Simulation summary

[PET-OMat-S (machine-learned potential)] VMnCrAlO6 (R3) (remark: doubtful: the cell and its end members may not have kept one structure): VCr2AlO6–VMn2AlO6 mixing energy (R3 endmembers as reference) = -10.64 meV per atom